Computed values

Crystal	System	Theory	Remark	Result
underdense amorphous InGaZnO4 of density 4.75 g/cm³	O atom (bonded to 1 In, 1 Ga and 1 Zn; 3.69 Å from the defect) at an O vacancy (charge +2; the missing O was bonded to 3 In; nearest metals In at 2.4 Å, In at 2.6 Å, In at 2.9 Å, Zn at 3.1 Å and In at 4.0 Å)	r²SCAN	not checked against measurements; a learned potential made the glass; without the cell's charged background, about 0.2 eV higher per unit of positive charge; with the core hole its sign may differ	initial-state O 1s binding energy relative to the average for oxygen in the defect-free film 0.41 eV; defect-induced initial-state shift in the O 1s binding energy of the same atom 0.07 eV
α-cristobalite SiO2(101) with 4.9 single silanols per nm²	C atom (in C12H15HfO; bonded to 3 H and C; one of 2 alike) of the adsorbed product of the step O-Hf(MeCp)2(OMe)* + H2O → O-Hf(MeCp)2(OH)* + MeOH (earlier: Hf(MeCp)2Me(OMe) binds at O-H and loses Me as CH4), coverage 0.61 per nm²	r2SCAN ΔSCF on r2SCAN+rVV10 geometries	its lab check passed, but had no case like this; the product may have lower forms	C 1s binding energy (referenced to the vacuum level of the adsorbate-free surface, calibrated to one measured line) 290.68 eV